Computed values

Formula; Symmetry; System; Method; Average outward movement of the atoms coordinating the defect site [Å]; Greatest distance moved by any host atom [Å]
Ga8TeSe5S2; Pm; neutral Ga vacancy (site 5 of 8), 32-atom cell; r²SCAN+D3(BJ); -0.239; 1.268